{"compound": "cubic CaLaAuGa", "space_group": "F-43m, No. 216", "method": "HSE", "theoretical band gap [eV]": 0.00}
{"compound": "cubic Cs2KMoBr6", "space_group": "Fm-3m, No. 225", "method": "optPBE-vdW", "volume [Å³ per atom]": 37.6}